Calculated properties

Calculations on C11b MoSi2 with Co substituted on Mo sites at the (114)[1-10] symmetric tilt grain boundary (areal solute density 1/0.81 nm⁻²) with RPBE (remark: not checked against measurements) yield a solute segregation energy to the energetically preferred site from a substitutional site in bulk MoSi2 (negative if bound) of -1.68 eV.
Calculations on an Al atom replacing Mo at the coincident-lattice interface between tetragonal MoSi2(110) and the (0001) face of Ru (1.24 nm² of interface per solute atom, supercell with 7:19 surface cells, rotation angle 4.2°, in-plane strains in Ru of 1.6% and 1.3%) with DFT (r2SCAN) (remark: not checked against measurements; an idealized interface, with no sites tried inside the Ru; a lower structure may exist; a lower, rearranged form isn't counted) yield a solute segregation energy to the energetically preferred site from a substitutional site in bulk MoSi2 (negative if bound) of -2.40 eV.
Calculations on substitutional S on Si sites at the MoSi2(110)/TaN(0001) interface (tetragonal MoSi2, Ta-terminated WC-type TaN) (on the most strongly compressed Si site, 0.71 nm²/solute, 4:9 matched surface cells, rotated 0.1°, TaN strained by 2.8%/2.5%) with DFT (r2SCAN) (remark: not checked against measurements; an idealized interface, with no sites tried inside the TaN) yield a ΔE_seg from a substitutional site in bulk MoSi2 (negative = attractive) of -0.04 eV.
Calculations on S on the Si site at the coincidence interface between tetragonal MoSi2(110) and Ti-terminated TiN(111) (one impurity atom per 0.71 nm², near-coincidence match of 4:9 surface cells, in-plane rotation 0.1°, misfit accommodated by straining TiN 0.9% and 0.6%) with RPBE (remark: not checked against measurements; an idealized interface, with no sites tried inside the TiN) yield a solute segregation energy to the energetically preferred site from a substitutional site in bulk MoSi2 (negative if bound) of -1.18 eV.